Computed values

With r2SCAN+rVV10, we obtain for the reaction BuSH → SBu* + H* (by S-H scission, opening one of the surface's Si-O bonds; BuSH = butanethiol) on low-cristobalite SiO2(101) carrying 4.9 surface-bound OCH3 species per nm² (1.63 nm² cell) a dTS(H–O) of the bond formed in the reaction of 0.99 Å, a dTS(S–Si) of the bond formed in the reaction of 2.28 Å, a dTS(S–H) of the bond cleaved in the reaction of 2.05 Å, a dTS(O–Si) of the bond cleaved in the reaction of 2.15 Å and a lower bound on the saddle-point imaginary frequency of 44 1/cm.